Calculated properties

* O interstitial close to the Si(001)/Al2O3 interface, 0.6 Å into the Si from interface 2, the lower (001) face of Si against Al2O3, bonded to 2 Si at charge 0, bonded to 2 Al at charge -2: HSE06 (remark: one site in one model; its depth differs with its charge) total spin moment in charge state -2 0.00 μ_B, shortest interatomic distance from the O atom to a bonded neighbour, Al, charge state -2 1.717 Å, IAO partial charge on O (charge state -2) -0.99 e
* nitrogen dangling bond with two Ga neighbours and one Al neighbour plus an added F atom, near the interface of Si3N4 grown on the polar faces of Al0.25Ga0.75N, depth 1.0 Å in the Al0.25Ga0.75N, N-polar (000-1) face against Si3N4, interface 2: HSE06 (remark: one site in one model; the passivant doesn't stay bonded at the defect; the defect moves or rebonds away from this site; its depth differs with its charge) total spin moment in charge state -2 0.00 μ_B, shortest interatomic distance from the F atom to a bonded neighbour, Si, charge state -2 1.657 Å, IAO partial charge on F (charge state -2) -0.55 e